Simulation summary

DFT (r2SCAN) run on Rh2O3 (space group Ia-3) finished: net magnetic moment μ = 0.00 μB/atom
r2SCAN+rVV10 with independent particles and HSE06's gap, at 589 nm run on Cs2LiCoCl6 (space group P-3m1), gap: HSE06, wavelength: 589, thickness: 500 finished: sub-direct-gap refractive index n(589 nm) = 1.84, birefringence at 589 nm (if below the direct band gap) = 0.001
r2SCAN+U run on BaCoSiO4 (space group Pm) finished: largest site-resolved magnetic moment = 2.42 Bohr magnetons, spontaneous magnetization = 0.00 T, energetic preference for ferromagnetism over the lowest-lying alternative ordering = -29.5 meV per magnetic atom
DFT (r2SCAN) run on NiMn(CN)3 (space group C2/m) finished: heat of formation = 0.14 eV atom⁻¹
DFT (r2SCAN) run on Ga4B6O15 (space group R3) finished: ε∞ (r2SCAN) = 2.78
DFT (PBE) run on Na3LuBr6 (space group P2_1/c) finished: net magnetic moment μ = 0.00 μB/atom
DFT (r2SCAN) run on LuRh2In (space group Fm-3m) finished: heat of formation = -0.87 eV atom⁻¹
DFT (r2SCAN) run on V6SbTe (space group Pm-3) finished: mean atomic volume = 14.6 Å³ per atom
r2SCAN+rVV10 run on AgAl2Cl7 (space group Cc) finished: mean atomic volume = 25.7 Å³ per atom
r2SCAN+rVV10 run on La2CCl2 (space group R-3m) finished: mean atomic volume = 26.0 Å³ per atom
DFT (r2SCAN) run on Li10Cr2N7 (space group R-3) finished: heat of formation = -0.66 eV atom⁻¹
DFT (PBE) run on VSb2O5 (space group C2/c) finished: theoretical density = 4.52 g/cc, signed distance to the hull of all other phases (positive above) = 25 meV atom⁻¹, cohesive energy = 4.97 eV atom⁻¹; vs measured: density 5.12 g/cm³ (stibivanite)
r2SCAN+U run on Tl2NiCoCl6 (space group P4/mmm) finished: largest site-resolved magnetic moment = 2.64 Bohr magnetons, spontaneous magnetization = 0.00 T, energetic preference for ferromagnetism over the lowest-lying alternative ordering = -106 meV per magnetic atom
DFT (r2SCAN) run on ScZn2Si2 (space group I4/mmm), spin-unpolarized finished: theoretical density = 4.74 g/cc, cohesive energy = 3.48 eV atom⁻¹, Fermi-level density of states = 0.37 per eV per atom
DFT (r2SCAN) run on KCuF4 (space group P2_1/c) finished: mean atomic volume = 13.6 Å³ per atom
r2SCAN+rVV10 run on Be2As2O7 (space group Imm2) finished: theoretical density = 3.80 g/cc, signed distance to the hull of all other phases (positive above) = 220 meV atom⁻¹, cohesive energy = 4.80 eV atom⁻¹
hybrid DFT (HSE06) run on cubic K3Bi (space group Fm-3m) finished: computed electronic band gap = 0.68 eV
r2SCAN+rVV10 run on Mg2SnS4 (space group I-4) finished: mean atomic volume = 24.2 Å³ per atom
DFT (r2SCAN) run on FeCoAs2 (space group Pmc21) finished: mean atomic volume = 13.7 Å³ per atom
r2SCAN+rVV10 run on CsRbPd2Cl6 (space group Fm-3m) finished: mean atomic volume = 24.2 Å³ per atom
r2SCAN+U+rVV10 run on WCl3 (space group P6_3/mcm) finished: largest altermagnetic splitting between spin-up and spin-down bands = 0.04 eV, stabilization energy of the best altermagnetic state over the best non-altermagnetic state = 0.7 meV per magnetic atom
DFT (r2SCAN) run on Ce2TiO6 (space group Ccce) finished: theoretical density = 6.24 g/cc, cohesive energy = 6.84 eV atom⁻¹
DFT (PBE) run on ZrNI (space group Pmmn) finished: net magnetic moment μ = 0.00 μB/atom
hybrid DFT (HSE06) run on KCoO2 (space group P4/nmm) finished: net magnetic moment μ = 0.00 μB/atom
DFT (r2SCAN) run on LaMnN2 (space group C2) finished: net magnetic moment μ = 0.17 μB/atom
PBE+U run on FeCrO4 (space group I4_1md) finished: net magnetic moment μ = 0.33 μB/atom
a study of an altermagnet's splitting in HSE06 (with r2SCAN+U's k-mesh correction) run on Dy2NiO4 (space group Cmce) (remark: from a coarse k-mesh) finished: HSE06-calculated average altermagnetic (AM) splitting of opposite-spin bands = 0.005 eV
r2SCAN+U run on NaV2WO8 (space group P2) finished: mean atomic volume = 11.5 Å³ per atom
r2SCAN+U run on NiMnRh2O6 (space group R3) finished: heat of formation = -1.29 eV atom⁻¹
DFT (r2SCAN) run on NaZrNSe (space group Pmmn) finished: heat of formation = -1.67 eV atom⁻¹
hybrid DFT (HSE06) run on AgNO2 (space group Imm2) finished: heat of formation = -0.11 eV atom⁻¹; vs measured: formation enthalpy -44.36 kJ/mol (298.15 K)
DFT (r2SCAN) run on Eu3Y3O2N4 (space group P4/mmm) finished: shear modulus of elasticity = 93 GPa, Young's modulus E = 227 GPa